DFT-HSE06 predicts that BaSr2MgSi2O8 [P-3m1] (on the lattice of BaCa2MgSi2O8) has a frequency of the lowest Γ-point optical mode (negative values denote imaginary frequencies) of 73.25 1/cm.

DFT-PBEsol predicts that kusachiite (Bi₂CuO₄) (remark: not the ground state) has a frequency of the lowest Γ-point optical mode (negative values denote imaginary frequencies) of 43.92 1/cm.